Simulation summary

At the PBEsol level, tetragonal Mn2FeSi (space group No. 139) (remark: doubtful; without LO-TO splitting) shows a highest phonon wavenumber at q = 0 (without LO–TO splitting) of 376 cm⁻¹. At the PET-OMat-S (machine-learned potential) level, trigonal Co2SbO6 (space group No. 162) (remark: without LO-TO splitting) shows a highest phonon wavenumber at q = 0 (without LO–TO splitting) of 647 cm⁻¹. According to PET-MAD-S 1.6 (machine-learned potential), tetragonal Cs2PdMgBr6 (space group No. 139) (remark: without LO-TO splitting) has a highest phonon wavenumber at q = 0 (without LO–TO splitting) of 335 cm⁻¹. At the EAM (force field) level, tetragonal ZrTa7 (space group No. 123) (remark: without LO-TO splitting) shows a highest phonon wavenumber at q = 0 (without LO–TO splitting) of 193 cm⁻¹. According to MACE-MPA-0 (machine-learned potential), monoclinic Nb2Mo5 (space group No. 12) (remark: without LO-TO splitting) has a highest phonon wavenumber at q = 0 (without LO–TO splitting) of 254 cm⁻¹. At the r2SCAN+rVV10 level, CdGeI4 (space group C2/m) (remark: without LO-TO splitting) shows a highest phonon wavenumber at q = 0 (without LO–TO splitting) of 161 cm⁻¹. At the PET-OMat-S (machine-learned potential) level, tetragonal Zr5GaSn2 (space group No. 140) (remark: without LO-TO splitting) shows a highest phonon wavenumber at q = 0 (without LO–TO splitting) of 230 cm⁻¹. According to PET-OMat-S (machine-learned potential), trigonal AgNi2InSb (space group No. 156) (remark: without LO-TO splitting) has a highest phonon wavenumber at q = 0 (without LO–TO splitting) of 220 cm⁻¹. At the PBEsol level, ScSnIO6 (space group P312) (remark: without LO-TO splitting) shows a highest phonon wavenumber at q = 0 (without LO–TO splitting) of 628 cm⁻¹. At the SevenNet-0 (machine-learned potential) level, tetragonal BaMgAsH (space group No. 129) (remark: without LO-TO splitting) shows a highest phonon wavenumber at q = 0 (without LO–TO splitting) of 803 cm⁻¹. At the PET-OMat-S (machine-learned potential) level, cubic Sn3CdS4 (space group No. 221) (remark: without LO-TO splitting) shows a highest phonon wavenumber at q = 0 (without LO–TO splitting) of 136 cm⁻¹. According to PBEsol, monoclinic TiMnAu6 (space group No. 12) (remark: without LO-TO splitting) has a highest phonon wavenumber at q = 0 (without LO–TO splitting) of 204 cm⁻¹.